{"formula": "hydroxylated (1̄11) surface of monoclinic HfO₂ with 2.3 terminal and 2.3 bridging OH groups per nm²", "case": "C atom (in C11H19O2; bonded to 4 C; one of 2 alike) of reacted 2,2,6,6-tetramethyl-3,5-heptanedione (enol) (split into C11H19O2 (on Hf) and H (on O)), coverage 0.57 per nm²", "xc": "HSE06 ΔSCF on r2SCAN+rVV10 geometries", "remark": "its lab check passed, but had no case like this; other products may be lower", "core-level C 1s binding energy (from the vacuum level of the adsorbate-free surface, calibrated to one measured line) [eV]": 290.65}
{"formula": "(101) surface of α-cristobalite SiO₂ with 4.9 Q³ silanols/nm²", "case": "band of the O-H stretch of OH bonded to Ru and Si (one mode per cell) at the reacting site before the step O-Ru(C5H5)* + H2O → O-Ru(OH)* + CpH (earlier: RuCp2 binds at O-H and loses Cp as CpH), 1.6 nm² cell", "xc": "rev-vdW-DF2", "mean length of the stretching bonds [Å]": 0.974}